Calculations on Hf2Rh2Cu2InAl (P-4m2) with r²SCAN yield a permittivity at 633 nm (ε1) of 0.29 and a permittivity at 633 nm (ε2) of 9.7.

Calculations on La₃Pt₄Al₂ (#12) with r²SCAN yield a bulk modulus of 95 GPa.

With HSE06, we obtain for Cs2Lu2Sb2S (I4/mmm) a calculated band gap of 0.00 eV.

With r2SCAN+rVV10, we obtain for Rb3CaHg2Br9 (P-3m1) a calculated least direct gap with spin-orbit coupling of 0.91 eV.

With r²SCAN, we obtain for Y₆NiIr (#26) a nearest neighbours (Y–Ir) of 2.72 Å and a nearest neighbours (Y–Ni) of 2.74 Å.

Calculations on Al2Se3 (Pnma) with r²SCAN yield an electron effective mass of 0.75 m_e.

With HSE06, we obtain for alpha-Ce(SO₄)₂·4H₂O a calculated band gap of 2.70 eV.

With r²SCAN, we obtain for WCr₃Ni₁₂ (#123) a net spin moment (with spin-orbit coupling) of 8.44 μB per formula unit.

With r²SCAN, we obtain for AgCuO₂ (#98) a nearest neighbours (Cu–O) of 1.92 Å and a nearest neighbours (Ag–O) of 2.15 Å.

Calculations on ZnGaAlTe₃Se (#1) with r2SCAN+rVV10 yield a bulk modulus of 39 GPa.

Calculations on 99Ru Mössbauer spectroscopy of Ba₂RuRhGa₆ (#71) with r²SCAN yield an isomer shift against Ru metal (Ru) of -0.32 mm/s, a quadrupole coupling (Ru) of -0.37 mm/s, a field gradient Vzz (Ru) of -4.77 ×10²¹ V/m² and a field gradient's asymmetry (Ru) of 0.77.

Calculations on Cs₃As₂Br₆Cl₃ (#164) with r2SCAN+rVV10 yield an electrons per atom (filled shells, Cs 5p) of 6.0, a band centre from the valence band top (filled shells, Cs 5p) of -6.96 eV, an electrons per atom (filled shells, As 4s) of 1.9, a band centre from the valence band top (filled shells, As 4s) of -9.64 eV, an electrons per atom (filled shells, As 4p) of 2.4 and an electrons per atom (filled shells, Br 4p) of 5.4.